Calculated properties

AM05 run on orthorhombic HgZn₄Se₄Te [Imm2] (remark: doubtful: it includes the strain energy of another functional's geometry) finished: formation enthalpy = -0.50 eV/atom